Computed values

Calculations on monoclinic PdPt3O2Cl4 (C2/m) with DFT-PBEsol yield a directional harmonic mean hole mass ⟨1/m_h*⟩⁻¹ of 1.608 m0 and a mixing enthalpy with respect to I41/amd Pd2OCl2 and I41/amd Pt2OCl2 of -2.700 meV per atom. Calculations on Al2In4PAs5 (P1) with DFT-PBEsol yield a directional harmonic mean hole mass ⟨1/m_h*⟩⁻¹ of 0.132 m0 and a mixing enthalpy with respect to R3 In6PAs5 and R3 Al6PAs5 of 5.114 meV per atom. With DFT-r2SCAN, we obtain for monoclinic Cs2IBr3 (Cm) (remark: doubtful) a directional harmonic mean hole mass ⟨1/m_h*⟩⁻¹ of 1.250 m0. With DFT-r2SCAN, we obtain for orthorhombic Al4Se4TeS (Pmm2) a directional harmonic mean hole mass ⟨1/m_h*⟩⁻¹ of 1.550 m0. Calculations on Zn2AlGa3Se8 (R-3m) with DFT-r2SCAN yield a directional harmonic mean hole mass ⟨1/m_h*⟩⁻¹ of 0.569 m0, a G_Hill of 32.99 GPa, an E_Hill of 86.24 GPa, a highest Γ-point phonon frequency of the simulation cell of 325.6 1/cm, a mixing enthalpy with respect to Fd-3m ZnGa2Se4 and Fd-3m ZnAl2Se4 of 0.643 meV per atom and a Poisson's ratio (Voigt–Reuss–Hill average) of 0.307. Calculations on tetragonal LaScVAsO8 (I-4m2) with DFT (LDA) (remark: doubtful) yield a directional harmonic mean hole mass ⟨1/m_h*⟩⁻¹ of 1.780 m0. With r2SCAN+D3(BJ), we obtain for orthorhombic SnGeS2Se2 (P222) a directional harmonic mean hole mass ⟨1/m_h*⟩⁻¹ of 3.323 m0 and a mixing enthalpy with respect to Pccm SnSSe and Pccm GeSSe of 2.712 meV per atom. With DFT-PBEsol, we obtain for tetragonal CsLiCdSe2 (I-4m2) a directional harmonic mean hole mass ⟨1/m_h*⟩⁻¹ of 0.505 m0, a G_Hill of 15.14 GPa, an E_Hill of 37.68 GPa, a C11 of 55.26 GPa, a C12 of 10.17 GPa and a C13 of 14.33 GPa.